[PBEsol] CuBaF3 (space group Pm-3m): calculated band gap = 0.00 eV